Compound; Space group; System; Theory; Mean Fermi velocity [×10⁵ m/s]
Nb7As4; C2/m; r2SCAN structure, axes b < c < a; r2SCAN meta-GGA; 3.09
CaAg2; Imma; r2SCAN structure, axes a < b < c; LAK; 8.62